Simulation summary

NbWTe4 (P-6m2), Sc-on-Nb substitution, substituted fraction x = 1/4 by rev-vdW-DF2 → substitution energy -0.66 eV
scandium orthoaluminate (R32), Si-on-Al substitution, substituted fraction x = 1/8 by SevenNet-0 (machine-learned potential) → substitution energy 1.90 eV
NaCl-type yttrium monoantimonide, Si-on-Sb substitution, substituted fraction x = 1/16 by PBE (remark: doubtful: it includes the strain energy of another functional's geometry) → substitution energy 1.38 eV
GeSi3O8 (Cmmm), F-on-O substitution (site 3 of 3), substituted fraction x = 1/32 by SevenNet-0 (machine-learned potential) → substitution energy 0.43 eV
MnVO4 (Cmmm), Pt-on-Mn substitution, substituted fraction x = 1/4 by RPBE (remark: doubtful: it includes the strain energy of another functional's geometry) → substitution energy 3.69 eV
Sc4InN5 (C2/m), C-on-N substitution (next to 6 Sc), substituted fraction x = 1/15 by LDA (remark: doubtful: it includes the strain energy of another functional's geometry) → substitution energy 4.71 eV
V6OsGe (Pm-3), Sb-on-Ge substitution, substituted fraction x = 1/4 by PBE → substitution energy 0.93 eV
cubic strontium disilicide, Ge-on-Si substitution, substituted fraction x = 1/16 by r²SCAN → substitution energy -0.11 eV